First-principles data

HSE06 + spin-orbit coupling predicts that mobile holes (h⁺) in BaMgO6SrW [F-43m] has a Seebeck coefficient at 300 K (doping 1e+18 per cm³) of 736 μV/K, a Seebeck coefficient at 300 K (doping 1e+19 per cm³) of 538 μV/K, a Seebeck coefficient at 300 K (doping 1e+20 per cm³) of 342 μV/K and a Seebeck coefficient at 300 K (doping 1e+21 per cm³) of 159 μV/K.

DFT (r2SCAN) predicts that GeSiO4 [I-4] (remark: signs depend on the cell's orientation) has a second-harmonic coefficient (d14) of 1.14 pm/V and a second-harmonic coefficient (d31) of -0.54 pm/V.

HSE06 + spin-orbit coupling gives electrons in Cs4CdSb2Cl12 [R-3m] a Seebeck coefficient at 300 K (doping 1e+18 per cm³) of -505 μV/K, a Seebeck coefficient at 300 K (doping 1e+19 per cm³) of -309 μV/K, a Seebeck coefficient at 300 K (doping 1e+20 per cm³) of -132 μV/K and a Seebeck coefficient at 300 K (doping 1e+21 per cm³) of -16 μV/K.

r²SCAN+U and HSE06 predicts that MnSiO3 [P21/c] has a strongest infrared line of 916 cm-1, a strongest infrared line's intensity of 602 km/mol, a total infrared intensity of 3596 km/mol and a highest polar longitudinal frequency of 1105 cm-1.